Calculated properties

Ti2Ru (space group Cmcm, No. 63) by PET-OMAD-S (machine-learned potential) -> formation energy -0.52 eV/atom